* NO adsorbed on Hf/N-terminated HfN(100): rev-vdW-DF2 (remark: this method missed its lab check) adsorption energy (negative if bound) -2.98 eV, formation energy (against NH3(g), H2O(g) and H2(g)) 1.24 eV